Simulation summary

compound  case  method  remark  result
cubic diamond (C)  boron in an interstitial position, spin state with total moment 0 μB for defect charge -1 and 1 μB for defect charge -2, metastable form of the defect at charge -1  r2SCAN meta-GGA  the same atoms are lower as another defect; one charge would lose its carrier to a band; such barriers missed their lab check, and real ones can be far lower  classical electron trapping barrier from configuration-coordinate potential energy curves, defect charge -1 before capture 0.07 eV; Marcus-theory energy barrier to electron capture, initial charge -1 0.07 eV
bare InAs(110)  etch step *InCl2 + Cl2(g) → *InCl2-Cl + Cl (on 1 As) (Cl2 splitting its Cl-Cl bond; once the site has reacted with 2 Cl2), 1.57 nm² cell  rev-vdW-DF2//r2SCAN+rVV10  not checked against measurements; a higher saddle may lie on the way; a lower path may exist; the saddle covers only a later part of the step; the saddle may be that of another motion  activation energy Ea, referenced to the adsorbed state 0.40 eV; energy of the transition state relative to the isolated reactants -0.26 eV